Calculated properties

Q: What does r2SCAN meta-GGA give for Ti4CoRu5Ir2Al4 (space group I4mm, #107) (distant dopant pair)?
A: The density of states within about 0.4 eV of the Fermi energy is 0.245 states/eV per atom and the energy of the pair relative to the two isolated defects is 0.208 eV.

Q: What does HSE06 hybrid DFT give for NbW (space group P4/nmm) (remark: doubtful: it includes the strain energy of another functional's geometry)?
A: The heat of formation is -0.05 eV atom⁻¹.

Q: What does r2SCAN meta-GGA give for the (101) surface of Ta5W4Zn intermetallic (space group P4/mmm, #123) (6.3 Å thick film)?
A: The work function Φ is 4.01 eV.

Q: What does DFT (PBEsol) give for the (11-20) surface of PdNiCu2 intermetallic (space group R-3m, #166) (6.5 Å thick film)?
A: The total magnetic moment per atom is 0.09 Bohr magnetons per atom.

Task: estimate the HSE12s result for a neutral Ag-site vacancy in AuAg4In7 intermetallic (space group Amm2, #38) (24-atom simulation cell).
Answer: density of states within about 0.4 eV of the Fermi energy 0.350 states/eV per atom

Task: estimate the DFT (PBEsol) result for ordered KI0.25Cl0.75 (space group Pm-3m, #221).
Answer: low-frequency dielectric constant 7.2

Q: What does DFT (PBEsol) give for the (110) surface of platinum gallium germanide (PtGaGe) (space group F-43m, #216) (8.4 Å thick film) (remark: doubtful)?
A: The density of states within about 0.2 eV of the Fermi energy is 0.512 states/eV per atom.

Q: What does WC give for a neutral Si vacancy (5-fold site) in Ba2ZnGa4Si3 (space group P-4m2) (30-atom cell, from the pure elements) (remark: doubtful: it includes the strain energy of another functional's geometry)?
A: The E_form is 1.32 eV.

Q: What does r²SCAN+D3(BJ)-ATM give for neutral interstitial H in BaCuGa3 intermetallic (space group I4mm, #107) (25-atom supercell, referenced to the pure elements)?
A: The E_form is -0.21 eV.

Task: estimate the SevenNet-0+D3(BJ) (machine-learned potential) result for tin platinum sulfide (Sn2PtS6) (space group C2/m, #12).
Answer: bulk elastic modulus 34 GPa

Q: What does r²SCAN+D3(BJ) give for TaO2I (space group Cmcm)?
A: The harmonic average of the effective mass of holes over crystal directions is 0.776 m₀.

Q: What does r2SCAN meta-GGA give for U4B3C5 (space group Pmm2, #25)?
A: The calculated band-gap energy is 0.00 eV.

Task: estimate the DFT (PBEsol) result for As substituting for S (site 1 of 5) in HgZn6S5Se2 (space group Cm) (1 in 15) (remark: doubtful: it relaxed to a cell whose proportions differ from the given one's by over 8%).
Answer: total spin moment per cell 0.237 μ_B and largest atomic spin magnetic moment 0.057 μ_B

Task: estimate the MACE-MPA-0 (machine-learned potential) result for BaSr4Ca8 (space group C2/m) (remark: without LO-TO splitting).
Answer: highest-frequency Γ mode without LO–TO splitting 135 1/cm

Q: What does HSE12s give for a Sb atom occupying a Se lattice site in Hf2TaS4Se2 (space group P-1, #2) (1 in every 8 substituted)?
A: The density of states within about 0.4 eV of the Fermi energy is 0.187 states/eV per atom.

Task: estimate the DFT (PBEsol) result for the (110) surface of Ti5Co3Al2 intermetallic (space group P4/mmm, #123) (8.1 Å thick film) (remark: doubtful: two programs disagree under PBEsol).
Answer: total magnetic moment per atom 0.01 Bohr magnetons per atom

Q: What does r2SCAN meta-GGA give for MgPb5Cu4In4 intermetallic (space group C2/m, #12) (remark: doubtful: it includes the strain energy of another functional's geometry)?
A: The enthalpy of mixing ΔH_mix from the Cmmm end members Mg3Cu2In2 and Pb3Cu2In2 is -12.75 meV/atom.

Q: What does mBEEF give for Ti7Co3 intermetallic (space group P63mc, #186)?
A: The density of states within about 0.4 eV of the Fermi energy is 1.193 states/eV per atom.

Q: What does DFT-LDA give for the (10-10) surface of Y3RhPd2Sn3 intermetallic (space group P-62m, #189) (19.5 Å thick film)?
A: The density of states within about 0.2 eV of the Fermi energy is 0.530 states/eV per atom.

Task: estimate the r2SCAN meta-GGA result for Cr2Ni5Rh (space group I4/mmm) (remark: doubtful: the run may have ended in a false, metastable or unconverged electronic or spin state).
Answer: total magnetic moment per atom 0.80 Bohr magnetons per atom

Task: estimate the r2SCAN meta-GGA result for a Te atom occupying a P lattice site (site 1 of 5) in BeP2 (beryllium diphosphide) (space group C2/c, #15) (1 in every 16 substituted).
Answer: ΔE_sub 1.86 eV

Task: estimate the r2SCAN meta-GGA result for the (001) surface of Sc3Mo4 intermetallic (space group I4/mmm, #139) (12.6 Å thick film).
Answer: density of states within about 0.2 eV of the Fermi energy 0.871 states/eV per atom

Q: What does r²SCAN+SOC give for the (100) surface of strontium scandium antimonide (SrScSb) (space group P4/nmm, #129) (4.5 Å thick film)?
A: The E_vac − E_VBM is 2.92 eV.

Task: estimate the MACE-MPA-0 (machine-learned potential) result for the (110) surface of HfFeB4 (space group Cmmm) (11.1 Å film).
Answer: surface formation energy 2.86 J/m²

Task: estimate the GAM result for IrCo5 intermetallic (space group Cm, #8) (remark: doubtful: it includes the strain energy of another functional's geometry).
Answer: heat of formation 0.04 eV atom⁻¹

Q: What does DFT-LDA give for the (110) surface of Y2NiIn intermetallic (space group P4/mmm, #123) (7.2 Å thick film) (remark: doubtful: it includes the strain energy of another functional's geometry)?
A: The surface formation energy is 1.23 J/m².

Task: estimate the HSE06 hybrid DFT result for a neutral Bi-site vacancy in Hf3B2Bi (space group P63/mmc, #194) (36-atom simulation cell).
Answer: density of states within about 0.4 eV of the Fermi energy 0.285 states/eV per atom

Task: estimate the r²SCAN+rVV10 result for an In atom occupying a Cr lattice site in magnesium chromium fluoride (MgCrF6) (space group R-3, #148) (1 in every 4 substituted).
Answer: ΔE_sub 2.72 eV

Task: estimate the r2SCAN meta-GGA result for a Ba atom occupying a Fr lattice site in francium lithium aluminum fluoride (Fr2LiAlF6) (space group P-3m1, #164) (1 in every 6 substituted).
Answer: total spin moment per cell 0.926 μ_B and largest atomic spin magnetic moment 0.078 μ_B

Q: What does vdW-DF3-opt2 give for the (10-10) surface of Sc2Pt3Sn intermetallic (space group P-3m1, #164) (8.0 Å thick film) (remark: doubtful: it includes the strain energy of another functional's geometry)?
A: The surface formation energy is 1.38 J/m².

Task: estimate the DFT (PBEsol) result for magnesium hafnium titanium nitride (Mg3HfTi2N6) (space group C2/m, #12).
Answer: heat of formation -1.47 eV atom⁻¹

Task: estimate the SevenNet-l3i5 (machine-learned potential) result for an O atom occupying a C lattice site (next to 4 Hf and 2 Nb) in hafnium niobium carbide (Hf3NbC4) (space group Cmmm, #65) (1 in every 16 substituted).
Answer: ΔE_sub -3.10 eV